Computed values

When the (001) surface of Ti2Ta2C3 (C2/m) is calculated with the study of adsorption in HSE06 (starting from r2SCAN's structures), the adsorption energy of CO by HSE06 is -2.091 eV. When the Rb3Mo2Cl9 (10-10) surface (P6_3/mmc) is calculated with the study of adsorption in HSE06 (starting from r2SCAN's structures), the adsorption energy of CO by HSE06 is -0.11 eV. When the CdUF6 (100) surface (Fm-3m) is calculated with the study of adsorption in HSE06 (starting from r2SCAN+rVV10's structures), the adsorption energy of CO by HSE06 is -0.26 eV. We ran the study of adsorption in HSE06 (starting from r2SCAN's structures) on the monoclinic nickel(II) tungstate (010) surface and found that its adsorption energy of CO by HSE06 is -0.40 eV. We ran the study of adsorption in HSE06 (starting from r2SCAN+rVV10's structures) on the Ag2ZnSnTe4 (100) surface (I-4) and found that its adsorption energy of CO by HSE06 is -0.38 eV. When the (11-20) surface of RbUCl6 (R-3) is calculated with the study of adsorption in HSE06 (starting from r2SCAN+rVV10's structures), the adsorption energy of CO by HSE06 is -0.01 eV. We ran the study of adsorption in HSE06 (starting from r2SCAN+rVV10's structures) on the Na2AgGdBr6 (10-11) surface (R-3) and found that its adsorption energy of CO by HSE06 is -0.188 eV. We ran the study of adsorption in HSE06 (starting from r2SCAN's structures) on the (111) surface of NiIrSi (F-43m) and found that its adsorption energy of CO by HSE06 is -1.775 eV. When the Hf4Zr3N8 (20-1) surface (C2/m) is calculated with the study of adsorption in HSE06 (starting from r2SCAN's structures), the adsorption energy of CO by HSE06 is -0.919 eV. We ran the study of adsorption in HSE06 (starting from r2SCAN's structures) on the (100) surface of SnGeO4 (Cmmm) and found that its adsorption energy of CO by HSE06 is -0.50 eV. We ran the study of adsorption in HSE06 (starting from r2SCAN+rVV10's structures) on the AlGeTe3 (0001) surface (P-31m) and found that its adsorption energy of CO by HSE06 is 0.00 eV. We ran the study of adsorption in HSE06 (starting from r2SCAN+rVV10's structures) on the Mg3Si2Se6 (10-10) surface (P-31c) (slab: large) and found that its adsorption energy of CO by HSE06 is -0.32 eV. We ran the study of adsorption in HSE06 (starting from r2SCAN's structures) on the CsMn4Cl9 (110) surface (I4_1/a) and found that its adsorption energy of CO by HSE06 is -0.25 eV. When the CuZn2GaTe4 (001) surface (I-42m) (slab: large) is calculated with the study of adsorption in HSE06 (starting from r2SCAN's structures), the adsorption energy of CO by HSE06 is -0.07 eV. When the (100) surface of Ga4GeSb2Se (I-4) (slab: large) is calculated with the study of adsorption in HSE06 (starting from r2SCAN+rVV10's structures), the adsorption energy of CO by HSE06 is -0.35 eV. When the (010) surface of MgRu2Si (Cmcm) is calculated with the study of adsorption in HSE06 (starting from r2SCAN's structures), the adsorption energy of CO by HSE06 is -2.211 eV.